Simulation summary

## tetragonal AgAlGeSe₄ [I4̄], Cl_Se, 1 in 20
HSE06 results
unit-cell parameter a: 5.893 Å
c: 10.52 Å
average distance from the impurity site to the 3 nearest atoms: 2.686 Å
ΔV_atom/V_atom: 1.522 %

## Ti2Pt3Zn2 [R-3m], (0001) surface, 13.2 Å film
HSE06 results
remark: doubtful: it includes the strain energy of another functional's geometry
γ_surf: 0.88 J/m²